First-principles data

formula  symmetry  system  theory  remark  result
Ti4ZnN2  Cmcm  neutral point defect C_i, 42-atom cell  DFT-HSE06  -  mean density of states in a window of roughly ±0.4 eV centred on E_F 0.309 states/eV per atom
Ca4Ir  I41/amd  (001) surface, 4.0 Å film  DFT-r2SCAN  -  mean nearest-neighbour distance 2.711 Å; separation of the film's two opposite outermost atomic planes 3.403 Å; minimum distance between any two atoms 2.632 Å
WRh2Co  Ama2  neutral point defect Co_W, 32-atom cell  DFT-PBEsol  -  mean outward relaxation of the nearest neighbours around the defect -0.010 Å; largest displacement magnitude among host-lattice atoms 0.022 Å
TaPt  Pmma  (001) surface, 10.0 Å film  DFT-HSE06  -  workfunction 3.86 eV
SrCa2YSe4  P2/m  neutral point defect V_Sr, 32-atom cell, from the pure elements  MS-B86bl  doubtful: it includes the strain energy of another functional's geometry  defect formation energy 1.27 eV
Y7Pd2Se2  Imm2  (010) surface, 22.7 Å film  MS-PBEl  -  mean density of states in a window of roughly ±0.2 eV centred on E_F 0.931 states/eV per atom
Co2SiGe  Cm  -  DFT-PBEsol  -  mean density of states in a window of roughly ±0.4 eV centred on E_F 0.624 states/eV per atom; mixing energy relative to CoGe and CoSi in the C2/m structure 17.73 meV atom⁻¹
beta-magnesium molybdate  -  point defect Mn_Mo (site 2 of 2), 1 in 4  DFT-r2SCAN  -  lattice parameter along the a axis 10.15 Å; unit-cell edge length b 9.293 Å; lattice constant c 6.954 Å; ⟨d_NN⟩ (dopant site, 4-fold coordination) 1.649 Å; ΔV/V (per-atom volumes) -1.994 %
LaPdHg  P-62m  -  DFT-PBEsol  -  E_f -0.75 eV/atom
Hf2NiZnN  P4/nmm  (100) surface, 8.5 Å film  DFT-r2SCAN  -  surface energy σ 1.77 J m⁻²
Be2HgZnS4  Cm  neutral S vacancy (next to 1 Be, 2 Hg and 1 Zn), 32-atom cell  DFT-HSE06  -  mean outward relaxation of the nearest neighbours around the defect -0.291 Å; largest displacement magnitude among host-lattice atoms 0.735 Å
Ga3AlP2As2  Amm2  neutral point defect As_i, 32-atom cell, from the pure elements  DFT-r2SCAN  -  defect formation energy 3.62 eV
Cu2Fe2Co2Sn3Ge  Pmm2  -  DFT-r2SCAN  -  mean density of states in a window of roughly ±0.4 eV centred on E_F 0.601 states/eV per atom; spin polarization ratio near the Fermi energy -27.04 %; maximum local spin moment 2.655 μB
YScAs  P4/nmm  (101) surface, 10.8 Å film  PET-MAD-S 1.6 (machine-learned potential)  -  surface energy σ 1.56 J m⁻²
AuInSb  F-43m  (110) surface, 11.8 Å film  DFT-PBEsol  -  calculated E_g 0.00 eV
Ba2Ru7O18  P-1  point defect Sn_Ru (site 4 of 4), 1 in 7  DFT-PBEsol  doubtful  ΔE_sub -1.43 eV